Computed values

Calculations on CH2CCHN adsorbed on Al/Cu-terminated θ-CuAl2(101) with optB88-vdW//rev-vdW-DF2 (remark: the same calculation in rev-vdW-DF2 missed its lab check; the surface itself rearranges) yield a formation energy referenced to gas-phase CH4, NH3 and H2 of 3.51 eV.
With PBEsol on r²SCAN+rVV10 geometries, we obtain for a substrate-free ZrO2 film with a thickness of 6 cation layers, cut parallel to the (111) plane of the polar Pca21 crystal (P ∥ c, 1 × (OH⁻ at +P, H⁺ at −P), 2 La_Zr + 1 V_O per 46 Å² cell, dopants in the +P surface cation layer) (remark: the same calculation in r2SCAN+rVV10 missed its lab check; the doped film is only metastable with the dopants in the middle) a La segregation energy with respect to the middle of the slab (negative values favour segregation) of -1.304 eV per La.
With r²SCAN on HSE06 geometries, we obtain for In on Ga's site next to Li on Ga's site in wurtzite GaN [P63mc] (charge -1, spin 1/2, about Cs symmetry, nucleus: N with 3 Ga at 1.94 Å and 1 Li at 2.36 Å, with the most spin) a quadrupolar coupling constant CQ for nitrogen-14 of 3.40 MHz and a spin density integrated over the atom's Voronoi cell of 0.686 electrons.
Calculations on the reaction IrCl(CO)3* → IrCl(CO)2* + CO* on Al/Ir-terminated IrAl(110) precovered with 2.0 CH3CH(CH2)CH3 per nm² (1.02 nm² cell) with harmonic transition-state theory on RPBE//rev-vdW-DF2 (remark: a bond is so stretched that an adsorbate may be little more than its pieces; an adsorbed state may be short-lived; it may split as it lands; may be too fast, as any rise to the separated fragments isn't counted; further bonds break past the saddle) yield a log₁₀ of the forward rate constant kf (s⁻¹) at 200 °C of 8.5, a log₁₀ of the forward rate constant kf (s⁻¹) at 300 °C of 9.3 and a log₁₀ of the forward rate constant kf (s⁻¹) at 400 °C of 9.9.
Calculations on Cd on Hf's site in monoclinic HfO2 [P21/c] (charge -1, spin 1/2, about C1 symmetry, nucleus: O with 3 Hf at 2.13 to 2.20 Å and 1 Cd at 2.35 Å, 2.67 Å from the atom with the most spin) with PBEsol on HSE06 geometries (remark: this charge is never the stable one) yield a ¹⁷O Fermi contact term of -2.56 MHz, an anisotropic ¹⁷O hyperfine coupling constant b (A∥ = a + 2b) of -5.92 MHz, a ¹⁷O NQCC of -0.91 MHz and a spin density integrated over the atom's Voronoi cell of 0.036 electrons.
With r²SCAN on HSE06 geometries, we obtain for Ca on Ga's site next to Hf on Ga's site in β-Ga2O3 [C2/m] (charge +1, spin 1/2, on the Ga site with 6 O at a mean 2.00 Å and the Ga site with 6 O at a mean 2.00 Å, about C1 symmetry, nucleus: O with 3 Ga at 1.84 to 1.97 Å, 2.77 Å from the atom with the most spin) (remark: in a test radical the isotropic part was over 25% off the all-electron value) a ¹⁷O Fermi contact term of -20.4 MHz and an anisotropic ¹⁷O hyperfine coupling constant b (A∥ = a + 2b) of -17.7 MHz.
Calculations on an O atom (bonded to 1 In and 2 Ga at 1.82 to 2.19 Å) in amorphous oxide of In and Ga in the atomic ratio 1:2 (pristine structure from quench run 4) with HSE06 on r²SCAN geometries (remark: such values missed their lab check; a learned potential made the glass) yield an electric quadrupole coupling constant C_Q of the O-17 nucleus of 6.34 MHz.
With r2SCAN meta-GGA, we obtain for an In atom (with a share of the trapped electrons; neighbours O at 2.11, 2.15, 2.26 and 2.31 Å; nearest metal In at 2.86 Å; 4.88 Å from the defect) at interstitial H (charge -1; as a hydroxyl; nearest metals Zn at 2.2 Å, Zn at 2.2 Å, Zn at 2.6 Å, In at 2.7 Å and In at 2.9 Å) in amorphous oxide of In and Zn in the atomic ratio 1:2 (remark: not checked against measurements; a learned potential made the glass; it may ionize in a larger cell; metals trap two of the electrons, and in HSE06 such forms are almost never as stable as charge +1; without the cell's charged background, about 0.2 eV higher per unit of positive charge; with the core hole its sign may differ) an initial-state In 1s core-level binding energy shift relative to the In average in the defect-free film of 0.25 eV and an initial-state contribution to the In 1s binding energy shift, referenced to the same atom with no defect present of 0.39 eV.
With transition-state theory with Eckart tunneling on ωB97M-V//ωB97X-D3(BJ), we obtain for the gas-phase ligand exchange Rh(acac)(cod) + Al(CH3)2Cl → Rh(cod)Cl + Al(acac)(CH3)2 (acac: acetylacetonate, cod: 1,5-cyclooctadiene) (remark: not checked against measurements; overstated, as the saddle lies below the reactants) a log10 k_HPL at 100 °C (k in cm³/molecule/s) of -11.6, a log10 k_HPL at 200 °C (k in cm³/molecule/s) of -12.6, a log10 k_HPL at 300 °C (k in cm³/molecule/s) of -13.2 and a log10 k_HPL at 400 °C (k in cm³/molecule/s) of -13.7.
Calculations on a substrate-free ZrO2 film with a thickness of 6 cation layers, cut parallel to the (001) plane of the polar Pca21 crystal (polar axis c, with 1 × (O²⁻ added on the positive face and O²⁻ taken off on the negative face) per 27 Å² cell, faces named by its polarization as cut) with PBEsol on r²SCAN+rVV10 geometries (remark: not checked against measurements; the film left that phase as it relaxed, and what it became depends on the search; rough, as the bare film leaves this phase) yield a reaction energy per pair of charges placed on the surfaces, relative to the clean slab (negative if favourable) of 0.000 eV.
With HISS, we obtain for Cd_Sn in rutile tin dioxide (overall spin moment 3 μB when the defect charge is +1, 2 μB when it is 0, metastable arrangement when it is 0) (remark: such values missed their lab check) a photon energy of vertical emission on electron capture at charge +1, if radiative of 2.50 eV, a vertical photoionization energy for electron emission from charge state 0 of 3.90 eV, a vertical PL energy, valence band hole captured by the defect at q = 0 of 0.15 eV and an E_opt (vertical), hole photoionization to the valence band from charge +1 of 1.55 eV.
Calculations on near-interface O_As in an Al2O3/In0.5Ga0.5As(001) stack with an As-terminated In0.5Ga0.5As surface (In0.5Ga0.5As side of interface 1 (upper As-terminated (001) face, against Al2O3), 4.4 Å deep, coordinated by 2 Ga + 2 In) with HSE06 hybrid DFT (remark: one site in one model) yield a net spin polarization N↑ − N↓ in charge state 0 of 1 μ_B, a nearest-neighbor distance of the O atom, to Ga, charge state 0 of 1.945 Å, a partial charge of the oxygen atom from intrinsic atomic orbitals, charge state 0 of -0.76 e and a Hirshfeld spin moment of the Ga atom carrying the most spin, charge state 0 of 0.32 μ_B.
Calculations on an O atom (neighbours Ga at 1.82 Å (which has 4 O), Ga at 1.85 Å (4 O)) in amorphous InGaZnO_x (In/Ga/Zn molar ratio 1/4/1) (pristine structure from quench run 6) with r²SCAN ΔSCF (remark: not checked against measurements; a learned potential made the glass) yield a ΔBE(O 1s) relative to the O mean in the defect-free film of -0.17 eV.
With DD-PBE0 on HSE06 geometries, we obtain for Al_Hf-F_O in ordered Hf0.5Zr0.5O2 [Pc] (polar orthorhombic phase, Hf and Zr in alternate (001) planes, charge +1, spin 1/2, on the O site with 2 Hf and 1 Zr at a mean 2.11 Å, about C1 symmetry, nucleus: F with 1 Hf at 2.08 Å and 1 Zr at 2.21 Å, part of the defect, 2.61 Å from the atom with the most spin) (remark: a lower, rearranged state exists) an isotropic ¹⁹F hyperfine coupling constant of 2.56 MHz, an axial component b of the fluorine-19 hyperfine interaction (A∥ = a_iso + 2b) of 13.0 MHz and a spin density integrated over the atom's Voronoi cell of 0.004 electrons.
Calculations on the V_Si–P complex in cobalt monosilicide [P213] (P with 7 Co and 6 Si neighbors) with r2SCAN meta-GGA yield a ħω_min of the three P normal modes (frozen host) of 37 meV, an intermediate ħω of the three localized P modes in a rigid host lattice of 37 meV and a highest vibrational mode energy ħω of P (host atoms fixed) of 47 meV.
Calculations on the aqueous oxidation of the Ge-H bond of Ge(GeH3)(SiH3)2-H (a cluster model of SiGe) by HO2⁻ (3 further explicit waters, etchant at 1 mol/L, one-step oxidation) with LC-ωPBE-D3(BJ)/SMD//B3LYP-D4 (remark: this method missed its lab check; the change with temperature is unreliable; ωB97M-V's barriers for Ge and SiGe are far above those from measured etch rates) yield a log10 of the Eyring rate constant per bond (s⁻¹) at 80 °C and 1 M etchant of -11.0.
With ωB97M-V with measured sublimation enthalpies and rev-vdW-DF2's formation energy of the solid, we obtain for the reaction 5 Ti(CH3CH(CH3)O)4(g) + 3 Si2H6(g) -> Ti5Si3(s) + 20 CH3C(CH3)O(g) + 13 H2(g) + 3 SiH4(g), per formula unit of Ti5Si3 (remark: this method missed its lab check) an enthalpy of reaction at 298 K of 22.80 eV.
Calculations on N_O in periclase (magnesium oxide) (total spin moment of 1 μB in the +4 charge state and 0 μB in the +3 charge state) with HISS (remark: it has rearranged away from the named sites; an unsure charge correction; such values missed their lab check) yield a photon energy of vertical emission on electron capture at charge +4, if radiative of 5.28 eV and an E_opt (vertical), hole photoionization to the valence band from charge +4 of 2.53 eV.
With DD-RSH-CAM, we obtain for W_i in ordered ZnSe0.25S0.75 [P-43m] (alloy with ordered site occupancies) a dNN(W–S) at q = +3 of 2.56 Å, a dNN(W–S) at q = +2 of 2.59 Å, a dNN(W–S) at q = +1 of 2.60 Å and a dNN(W–S) at q = -1 of 2.42 Å.
Calculations on the reaction Mo(N(CH3)2)4* + H* → Mo(N(CH3)2)3* + HN(CH3)2* on Mo/Si-terminated tetragonal MoSi2(110) with optB88-vdW//rev-vdW-DF2 (remark: this method puts whole depositions too far uphill) yield a ΔrE for separately adsorbed species of -0.92 eV.
Calculations on Na_Ti in rhombohedral barium titanate [R3m] (best-case growth conditions for incorporation, μ_Na = -1.9 eV and μ_Ti = -8.9 eV with the elemental standard states as zero) with r²SCAN with HSE06 band edges (remark: not checked against measurements) yield an E_f(q = 0, EF = E_VBM) of 3.92 eV, an E_f(q = -1, EF = E_VBM) of 4.18 eV, an E_f(q = -3, EF = E_VBM) of 5.88 eV and a defect formation energy E^f for a mid-gap Fermi level of -0.06 eV.
With r²SCAN+rVV10, we obtain for Er-substituted polar orthorhombic Hf0.5Zr0.5O2 with Er on 6.25% of cation sites and 1.56% of the O sites vacant to compensate it (epitaxially strained to the (111) plane of the polar phase at 0% biaxial strain, in its own lowest-energy orientation, single Hf15Zr15Er2O63 SQS) an effective coordination of Er atoms of 6.4, an average bond length lav of Er of 2.248 Å, an effective coordination of Hf atoms of 6.7, an average bond length lav of Hf of 2.131 Å, an effective coordination of Zr atoms of 6.6 and an average bond length lav of Zr of 2.142 Å.
With HSE06-D3(BJ)//r²SCAN+rVV10, we obtain for the reaction H(g) + H* → H2(g) (abstraction by a radical) at a surface Sn atom next to Ge on H-covered Ge(001)-2×1 (2.56 nm² cell) (remark: not checked against measurements) a reaction energy ΔE, separated reactants → separated products of -1.71 eV, a product-complex energy relative to the separated reactants (products adsorbed, not yet desorbed) of -1.75 eV and an E_des (product) of 0.04 eV.
Calculations on the reaction Si-O + H2 → Si-H + H-O of one molecule with one Si-O bond in a-SiOₓ (x = 1.5, Si44O66 model) (at a typical bond of length 1.62 Å, where the Si under attack has 3 O and 1 Si neighbors and the departing O has 2 Si, at 148° to the bond) with transition-state theory on r²SCAN+rVV10 (remark: not checked against measurements; the glass is a bond-switching model; no tunnelling or back reaction) yield a log10 of the frequency factor in s⁻¹ at 25 °C, zero-point term included of 11.5, a base-10 logarithm of the unimolecular rate constant in s⁻¹ for reaction of the pre-reactive complex at 400 °C of -8.8, a base-10 logarithm of the per-bond reaction rate in s⁻¹ under equilibrium with the gas phase (p = 1 bar, T = 400 °C) of -13.8, a log10 of the frequency factor in s⁻¹ at 400 °C, zero-point term included of 11.4, a base-10 logarithm of the unimolecular rate constant in s⁻¹ for reaction of the pre-reactive complex at 900 °C of -0.3 and a base-10 logarithm of the per-bond reaction rate in s⁻¹ under equilibrium with the gas phase (p = 1 bar, T = 900 °C) of -5.1.